First-principles data

r²SCAN+rVV10 run on α-cristobalite SiO2(101) with 4.9 single silanols per nm², reaction O-Zr(NEtMe)3* + N2H4 → O-Zr(NEtMe)2(NHNH2)* + HNEtMe (co-reactant's ligand exchange; following O-H* + Zr(NEtMe)4 → O-Zr(NEtMe)3* + HNEtMe; the grafted Zr is bonded to one O and one OH of the surface), 1.63 nm² cell (remark: this method missed its lab check on barriers; a barrierless path may exist; a higher saddle may lie on the way; a lower path may exist; other bonds change too) finished: reverse barrier (from the adsorbed products) = 1.14 eV